DFT results

formula & space group & functional & bulk modulus [GPa] \\
\hline
trigonal Re$_{5}$CN & P$\bar{3}$m1 & r²SCAN & 414 \\